Simulation summary

W₃MoS₄Se₄ [P-6m2] / PBE+D3(BJ) / lattice constant a 3.211 Å / lattice constant c 24.89 Å
Ca₂NH (calcium nitride hydride) [P-3m1], (10-10) surface plane, thickness t = 15.0 Å / LDA / computed smallest direct gap 0.757 eV
ordered InP₀.₂As₀.₈ [Cm] / WC (remark: doubtful: it includes the strain energy of another functional's geometry) / formation energy -0.2 eV per atom
PbBr₂ (lead(II) bromide) [P6₃mc], isolated sheet, 2-layer slab / rev-vdW-DF2 / electron affinity 4.5 eV